First-principles data

We ran WC on K2BaMo2O8 (R-3m) and found that its computed widest DOS gap near the Fermi level E_F is 4.338 eV and its computed energy gap between occupied and unoccupied states is 4.338 eV.
When Mn₂Rh₂CoIrSi₂ (P4̄m2) is calculated with HSE, the density of states within about 0.4 eV of the Fermi energy is 0.159 states/eV per atom, the spin polarization around the Fermi energy is 82.48 % and the max. atomic spin moment m_s is 3.976 μB.
We ran r²SCAN on CsKIn₂I₄ (P2/m) and found that its computed widest DOS gap near the Fermi level E_F is 2.595 eV and its computed energy gap between occupied and unoccupied states is 2.595 eV.
We ran PBEsol+D3(BJ) on a sheet of In2TeSe (P-3m1) (2 layers) and found that its computed band gap E_g is 0.79 eV.
When Ga₅N₂Sb₃ (Cm) is calculated with GGA-PBEsol, the cell volume per atom is 20.3 Å3/atom.
When La₃As₂S (Immm) is calculated with r2SCAN+SOC, the cell volume per atom is 28.4 Å3/atom.
When the (100) surface plane of W₂IrRh (I4/mmm) (film 5.8 angstroms in thickness) is calculated with PET-OMat-S (machine-learned potential), the surface energy is 3.19 J/m^2.
When a Li-on-Cu substitution (Li_Cu) (site 1 of 3) in Mg₂HfCu₉ (R3̄m) (substituted fraction x = 1/36) is calculated with r²SCAN, the density of states within about 0.4 eV of the Fermi energy is 0.471 states/eV per atom.
We ran WC on LaAl2Si2 (I4/mmm) and found that its density of states within about 0.4 eV of the Fermi energy is 0.520 states/eV per atom.
When the (110) surface plane of KSrRhH₆ (F4̄3m) (film 5.4 angstroms in thickness) is calculated with HSE, the computed band gap E_g is 4.53 eV.
When a neutral Mg antisite on the Co site (Mg_Co) in MgRhCoSi (F4̄3m) (periodic cell with 32 atoms) is calculated with MS-B86bl, the density of states within about 0.4 eV of the Fermi energy is 0.404 states/eV per atom.
We ran r2SCAN+SOC on a Ti-on-Sb substitution (Ti_Sb) in famatinite-type Cu₃SbSe₄ (substituted fraction x = 1/4) (remark: doubtful: it includes the strain energy of another functional's geometry) and found that its substitutional energy is -2.74 eV.
We ran HSE on the (100) surface plane of CdSn₄Se₅ (I4/m) (film 14.0 angstroms in thickness) (remark: doubtful: the cells may differ in a second way, such as a distortion that only some of them made, so their differences needn't come from the stated change) and found that its computed band gap E_g is 0.74 eV.
When a Hf-on-Zr substitution (Hf_Zr) in ZrNbNO₃ (P2₁) (substituted fraction x = 1/4) is calculated with WC, the computed widest DOS gap near the Fermi level E_F is 2.495 eV and the computed energy gap between occupied and unoccupied states is 2.495 eV.
When MnCoCuNi (Pmmm) is calculated with BEEF-vdW (remark: doubtful), the excess enthalpy over a mechanical mixture of P4/mmm MnCo₂Ni and P4/mmm MnCu₂Ni is 25.38 meV atom⁻¹.
When a neutral P antisite on the Ga site (P_Ga) (site 5 of 5) in Ga₅AlN₂P₄ (Cm) (periodic cell with 36 atoms) is calculated with r²SCAN, the displacement d_max of the most displaced host atom is 0.251 Å.
When the (100) surface plane of In₆PSb₅ (C2) (film 13.6 angstroms in thickness) is calculated with HSE, the computed E_g^dir is 1.025 eV.
When a Ga-on-Cr substitution (Ga_Cr) in A15 Cr₃Ge (substituted fraction x = 1/24) is calculated with PET-OMat-S (machine-learned potential), the substitutional energy is 1.54 eV.
We ran GGA-PBEsol on Ga₆AlN₇ (R3m) and found that its bulk modulus is 190 GPa.
In experiments on Cs2Hg3Se4 (Ibam), the band gap is 2.6 eV. We ran HSE on Cs2Hg3Se4 (C2/m) and found that its computed widest DOS gap near the Fermi level E_F is 2.076 eV and its computed energy gap between occupied and unoccupied states is 2.076 eV.
We ran r²SCAN on the (010) surface plane of Mn₃ReO₆ (P2₁/c) (film 10.5 angstroms in thickness) (remark: not the ground state; doubtful) and found that its net magnetization is 1.20 μB per atom.
When K3TcC4N4O2 (P-1) is calculated with DFT-LDA, the computed widest DOS gap near the Fermi level E_F is 2.220 eV and the computed energy gap between occupied and unoccupied states is 2.220 eV.
We ran vdW-DF2 on Co₅CuAl₆ (Cmmm) and found that its density of states within about 0.4 eV of the Fermi energy is 0.521 states/eV per atom, its spin polarization around the Fermi energy is 10.73 % and its max. atomic spin moment m_s is 0.324 μB.
We ran TM on a neutral Cs vacancy in Cs2NaCrF6 (Fm-3m) (40-atom cell) and found that its total magnetic moment per cell is 11 μB and its max. atomic spin moment m_s is 2.562 μB.